Simulation summary

Compound & Case & Functional & Remark & Isotropic ²⁷Al hyperfine coupling a [MHz] & Axial ²⁷Al hyperfine coupling b (A∥ = a + 2b) [MHz] \\
\hline
w-AlN & Ge atom occupying a N lattice site, charge 0, spin 1/2, about C1 symmetry, nucleus: Al with 3 N at 1.87 to 1.89 Å and 1 Ge at 2.24 Å, 2.24 Å from the atom with the most spin & DD-PBE0 on HSE06 geometries & the isotropic part lacks core polarization & -9.32 & 1.98 \\
corundum (Al₂O₃) & Cl atom occupying an O lattice site adjacent to an Al vacancy defect, charge -1, spin 1/2, about C1 symmetry, nucleus: Al with 6 O at 1.85 to 1.97 Å, 3.01 Å from the atom with the most spin & PBEsol on HSE06 geometries & the isotropic part lacks core polarization & -3.19 & 0.48 \\